Calculated properties

r²SCAN run on HfZr3Ti3Sn (P3m1) finished: average DOS within approximately ±0.4 eV of the Fermi level = 1.029 states/eV per atom
LDA run on Y3MnAl3SiGe (P-6), spins ferromagnetic finished: average DOS within approximately ±0.4 eV of the Fermi level = 0.543 states/eV per atom, spin polarization near the Fermi level = -48.29 %, maximum spin magnetic moment on a single atom = 1.755 μ_B
HSE06 run on GdCoPbSi2 (Ama2) finished: average DOS within approximately ±0.4 eV of the Fermi level = 0.275 states/eV per atom, spin polarization near the Fermi level = 1.29 %, maximum spin magnetic moment on a single atom = 7.111 μ_B
r²SCAN run on AuNiCo6In4 (P3m1), on the lattice of AuAgCo6In4 finished: average DOS within approximately ±0.4 eV of the Fermi level = 0.676 states/eV per atom, spin polarization near the Fermi level = -54.85 %, maximum spin magnetic moment on a single atom = 2.204 μ_B
GFN1-xTB (tight binding) run on Zr3TaSe8 (C2/m) (remark: doubtful: it relaxed to a cell whose proportions differ from the given one's by over 8%) finished: average DOS within approximately ±0.4 eV of the Fermi level = 0.645 states/eV per atom, energy relative to the ordered R-3m structure = -0.313 meV atom⁻¹
PBEsol run on MnF3 (Pm-3m), spins alternating (001) planes finished: average DOS within approximately ±0.4 eV of the Fermi level = 0.209 states/eV per atom, maximum spin magnetic moment on a single atom = 3.598 μ_B, E − E_FM (FM-initialized reference) = 81.76 meV per Mn atom [measured: MnF3 (monoclinic, C2/c): ordered moment 4 μB (for Mn, 4.2 K)]
PBEsol run on Sn3Si3C8 (R3m) (remark: doubtful: the average over energy may be far from the value at the Fermi level itself, and can even change the other way) finished: average DOS within approximately ±0.4 eV of the Fermi level = 0.052 states/eV per atom
optB86b-vdW run on Ga2Al5P4Bi3 (R3m) finished: average DOS within approximately ±0.4 eV of the Fermi level = 0.127 states/eV per atom